DFT results

| formula | case | functional | remark | solute segregation energy, referenced to a substitutional site in bulk Cu (negative values favour segregation) [eV] |
|---|---|---|---|---|
| Ru at the Σ19 (331)[1-10] symmetric tilt grain boundary in fcc Cu | substituting for Cu on the boundary plane, one solute atom per 1.11 nm² | DFT-r2SCAN | this method missed its lab check | 0.05 |